Calculated properties

Q: What does DFT (LDA) give for InKP₂S₇ [C2] (remark: doubtful)?
A: The orientationally averaged effective hole mass (harmonic average) is 1.163 m_0.

Task: estimate the DFT-r2SCAN result for TiHfSr₂O₆ [Amm2] (biaxially strained by +0.75% in the (001) plane) (remark: doubtful).
Answer: orientationally averaged effective hole mass (harmonic average) 1.351 m_0

Task: estimate the DFT-r2SCAN result for MgCd3S2Se2 [Amm2] (+2.4% biaxial strain in the (010) plane, other dimensions held).
Answer: orientationally averaged effective hole mass (harmonic average) 0.374 m_0

Q: What does DFT-r2SCAN give for K2PdC2 [P-3m1] (remark: doubtful)?
A: The orientationally averaged effective hole mass (harmonic average) is 0.757 m_0.

Task: estimate the DFT-PBE result for AlCo₄CuSe₈ [F-43m] (uniaxial [111] strain of -1.5%) (remark: doubtful: the gap is so narrow that the bands may be inverted).
Answer: orientationally averaged effective hole mass (harmonic average) 0.688 m_0

Task: estimate the DFT-PBE result for K2ClBr [P4/mmm] (at 1.5 GPa).
Answer: orientationally averaged effective hole mass (harmonic average) 1.364 m_0

Q: What does optB86b-vdW give for NbTaLi₈K₂O₁₀ [P1] (+1.6% (010) biaxial strain, out-of-plane dimension fixed) (remark: doubtful)?
A: The orientationally averaged effective hole mass (harmonic average) is 2.342 m_0.

Task: estimate the DFT-PBEsol result for ZrTiSr₂O₆ [P4/mmm] (P = 4.5 GPa) (remark: doubtful).
Answer: orientationally averaged effective hole mass (harmonic average) 1.230 m_0

Task: estimate the DFT (LDA) result for Y3In3AlGaN8 [Cm] (-1.2% uniaxial strain along [001]) (remark: doubtful).
Answer: orientationally averaged effective hole mass (harmonic average) 0.817 m_0

Task: estimate the TPSS result for cubic perovskite strontium zirconate (biaxially strained by +1% in the (111) plane).
Answer: orientationally averaged effective hole mass (harmonic average) 1.262 m_0

Q: What does DFT-PBE give for SnHf₂SiO₈ [I-4m2] (uniaxial [110] strain of -1.2%)?
A: The orientationally averaged effective hole mass (harmonic average) is 3.736 m_0, the energy difference ΔE with respect to the unstrained lattice is 0.684 meV per atom and the uniaxial tensile stress (negative in compression) is -1.500 GPa.

Q: What does WC give for ilmenite-type MgSnO3 [R-3] (-0.5% biaxial strain in the (0001) plane)?
A: The orientationally averaged effective hole mass (harmonic average) is 1.892 m_0, the energy difference ΔE with respect to the unstrained lattice is 0.599 meV per atom and the direction-averaged in-plane stress σip (positive for tension) is -1.675 GPa.